First-principles data

## interstitial C at the asymmetric 61.9° grain boundary (1 -5 5)/(-7 -1 1) (Σ17) in bcc Mo, site ranked 61 of 64 from the most stable by a learned potential, 0.71 solute atoms per nm²
DFT-r2SCAN results
minimum C–Mo separation: 1.94 angstrom
carbon solute charge by Bader partitioning: -1.55 e
V_Vor of solute C: 9.3 Å^3